crystal & space group & system & theory & remark & result \\
\hline
Rb$_{2}$CF$_{6}$ & I$\bar{4}$2m, #121 & - & PBE & - & crystal density 2.59 g/cm³; energy above the convex hull of competing phases 41 meV per atom; cohesive energy (E$_{coh}$) 4.00 eV per atom \\
Ge grown at 400 °C and doped with Ga to 10^20.4 cm⁻³ & - & - & HSE (25% exact exchange in Si, 33% in Ge) & - & acceptor level E$_{A}$ 0.00983 eV \\
Dy$_{5}$Pd$_{2}$Bi & I4/mcm, #140 & - & r²SCAN & - & ΔH$_{f}$ -0.78 eV per atom \\
RbDyO$_{2}$ & R$\bar{3}$m, #166 & - & HSE06 & 4f levels left out & theoretical minimum direct energy gap 5.23 eV \\
PdB & P63/mmc & - & PBE & - & average volume per atom 10.9 Å^3/atom \\
Ce3Ni2B2N3 & I4/mmm & - & r²SCAN+rVV10 & - & theoretical band gap E$_{g}$ 0.00 eV \\
BN: monolayer hexagonal BN with 1 O added, and 2 B and 1 N removed, structure 0bafca & - & - & our DFT code (PBEsol) & - & energy change from the start -0.94 eV \\
Cr³⁺-activated Cs$_{2}$KScF$_{6}$ under 1 GPa & - & - & embedded-cluster CASCI(3,5) on r²SCAN orbitals & - & ⁴T_2 vertical excitation energy 1.724 eV; Stokes shift (4T2) 0.350 eV; emission photon energy 1.374 eV \\
Nd$_{3}$Cu$_{4}$Ge$_{4}$ & Immm, #71 & - & r²SCAN & - & average volume per atom 18.8 Å^3/atom \\
RbLiO & P4/nmm, #129 & - & r²SCAN+rVV10 & - & crystal density 4.03 g/cm³; energy above the convex hull of competing phases 20 meV per atom; cohesive energy (E$_{coh}$) 3.32 eV per atom \\
TlSbO$_{3}$ & P$\bar{3}$1c, #163 & - & r²SCAN+rVV10 & - & E$_{exf}$ 17.0 meV/Å^2 \\
Li$_{4}$Sc$_{5}$Po$_{6}$Te$_{4}$ & C2/m, #12 & - & r²SCAN+rVV10 & - & net spin moment 0.00 μB per atom \\
Ba(BrO$_{3}$)$_{2}$ & C2/c, #15 & - & r²SCAN & - & net spin moment 0.00 μB per atom \\
La3Au4Ge4 & Immm & - & PBEsol & - & ΔH$_{f}$ -0.79 eV per atom \\
CsK2BN2 & I4/mmm & - & r²SCAN & - & ΔH$_{f}$ -0.56 eV per atom \\
Cd-doped GaP (2×10¹⁶ cm⁻³) under +0.6% strain & - & - & VASP (PBEsol) & - & impurity binding energy 57.5 meV; RMS radius 2.03 nm \\
Si(001) surface with 1 added N and 3 added O (configuration 389457) & - & - & our DFT code (PBEsol) & - & energy change from the start -4.87 eV \\
La$_{2}$NiCu & Fm$\bar{3}$m, #225 & (110) surface plane, treated as non-magnetic & r²SCAN & - & work function Φ 2.62 eV \\
MgInAlO$_{4}$ & P2/m, #10 & - & r²SCAN+rVV10 & - & net spin moment 0.00 μB per atom \\
URuAl & P$\bar{6}$2m, #189 & - & PBE & - & average volume per atom 18.3 Å^3/atom \\
solid solution of 35% Si in Ge grown at 900 °C and containing 10^19.83 Ga dopant atoms per cm³ & - & - & VASP (PBEsol with hybrid band edges) & - & log10 p (cm^-3) 19.83; acceptor level E$_{A}$ 0.0204 eV \\
WS2, doped with 10^20.6 cm⁻³ Ta, grown at 600 °C with anion share 0.1 & - & - & VASP (PBEsol with hybrid band edges) & - & log10 p (cm^-3) 20.60; common logarithm of the compensating charge per cubic centimetre 12.31; μ − μ$_{sat}$ 0.280 eV \\
In2O3: In2O3 with 1 N and 2 Sn added, and 2 In removed, in charge state +1, structure 96e67a & - & - & r²SCAN & - & energy change from the start -0.37 eV \\
rhombohedral perovskite CsGeCl$_{3}$ & - & start: r²SCAN & GW (G₀W₀@r²SCAN) & - & theoretical band gap E$_{g}$ 3.38 eV \\